Sr2GaTaO6 [I4/m], gap: HSE06, wavelength: 589, thickness: 500
functional: r2SCAN with independent particles and HSE06's gap, at long wavelengths
independent-particle refractive index in the long-wavelength limit: 1.99
IPA birefringence Δn(0) in the static limit: 0.007